{"formula": "MoN on nitride planes Al·Al·Al·Al·Al·Al·Al·Ga·Ga·Ga on GaN at −2.4% strain, In in channel plane 4", "xc": "Our DFT code (PBE)", "remark": "planes in order from the GaN", "sheet density [10¹²/cm²]": 20.0, "⟨Φ_B⟩ [eV]": 1.62, "lowest buckling distance among the nitride planes [Å]": 0.61, "depth of the 2DEG in the channel [Å]": 8.19, "intersubband energy separation ΔE [eV]": 1.19}
{"formula": "GaSb:Zn (N_Zn = 10^18.82 cm⁻³, T_growth = 400 °C, anion share = 0.7)", "xc": "VASP (PBEsol with hybrid band edges)", "log10 of the hole concentration in cm⁻³": 18.82, "log10 of the compensating charge concentration in cm⁻³": 13.1, "decimal logarithm of the solubility in atoms per cubic centimetre": 20.07, "dopant chemical potential relative to saturation [eV]": -0.418}